First-principles data

Calculations on an Al5Ag3Ba(112) slab in Cmcm, No. 63 with r²SCAN yield a workfunction of 3.66 eV. With r²SCAN, we obtain for a Pd6TiLi(201) slab in P4/mmm, No. 123 a workfunction of 4.55 eV. With r2SCAN+rVV10, we obtain for the (105) surface of Y3GeTe2 in Immm a workfunction of 3.25 eV. With r²SCAN, we obtain for the (310) surface of Sc4TiN4 in I4/m a workfunction of 2.39 eV. Calculations on a SnCu2Tl2Te4(123) slab in Ibam, No. 72 with r2SCAN+rVV10 yield a workfunction of 4.56 eV. With r2SCAN+rVV10, we obtain for a SnNi2Mg2(110) slab in Immm, No. 71 (spin-restricted) a workfunction of 4.15 eV. Calculations on a Ti5HfC3(10-1) slab in C2/m, No. 12 with r²SCAN yield a workfunction of 3.49 eV. Calculations on the (111) surface of Pu3Al in Pm-3m with r²SCAN yield a workfunction of 3.12 eV. With r2SCAN+rVV10, we obtain for an Ag2LaSb2(150) slab in Cmcm, No. 63 a workfunction of 3.92 eV. Calculations on a ZrHf3O(2-11) slab in P-1, No. 2 with r²SCAN yield a workfunction of 3.42 eV. With r²SCAN, we obtain for the (11-1) surface of Fe8Co2Ga in C2/m a workfunction of 3.86 eV. With r²SCAN, we obtain for a SnNbTi2(331) slab in Fm-3m, No. 225 a workfunction of 4.07 eV. With r²SCAN, we obtain for an IrFe2(021) slab in Cmcm, No. 63 a workfunction of 3.96 eV. With r²SCAN, we obtain for a GaCaN(110) slab in P4/nmm, No. 129 a workfunction of 3.35 eV. With r²SCAN, we obtain for a CoMn8(001) slab in I4/mmm, No. 139 a workfunction of 3.60 eV. Calculations on a Sn2InPd(100) slab in Cmce, No. 64 with r2SCAN+rVV10 yield a workfunction of 4.68 eV. Calculations on a CsCl-type AlGd(310) slab with r²SCAN yield a workfunction of 3.25 eV. With r2SCAN+rVV10, we obtain for the (110) surface of Rb2HgAsBr6 in Fm-3m a workfunction of 5.01 eV. Calculations on a Cu4Y5La(310) slab in P4/m, No. 83 with r²SCAN yield a workfunction of 3.19 eV. Calculations on an Au3Pd4(110) slab in Immm, No. 71 with r²SCAN yield a workfunction of 5.34 eV. With r²SCAN, we obtain for a Ga3Ta5(411) slab in I4/mcm, No. 140 a workfunction of 4.29 eV. With r²SCAN, we obtain for a Ru2MgP(150) slab in Cmcm, No. 63 a workfunction of 4.20 eV. Calculations on a GaTi4C2(20-21) slab in P63/mmc, No. 194 with r2SCAN+rVV10 yield a workfunction of 3.75 eV. Calculations on a Pd4GeSb(111) slab in Pnma, No. 62 with r²SCAN yield a workfunction of 4.58 eV. With r²SCAN, we obtain for a SnHf3(10-10) slab in P63/mmc, No. 194 a workfunction of 4.09 eV. Calculations on the (101) surface of RhZn4 in I4/m with r²SCAN yield a workfunction of 4.19 eV. With r²SCAN, we obtain for an Al7La2(10-10) slab in P-3m1, No. 164 a workfunction of 3.26 eV. Calculations on the (100) surface of Sc8C2N3 in C2/m with GGA-PBEsol yield a workfunction of 4.26 eV. Calculations on a Hf3MgN4(101) slab in C2/m, No. 12 with r²SCAN yield a workfunction of 1.82 eV. Calculations on the (312) surface of Mo2Be in I4/mcm with r²SCAN yield a workfunction of 4.51 eV. With r²SCAN, we obtain for the (154) surface of YZr4N6 in Cmcm a workfunction of 2.68 eV. Calculations on the (112) surface of BaSnSb2 in I4/mcm with r2SCAN+rVV10 yield a workfunction of 3.78 eV.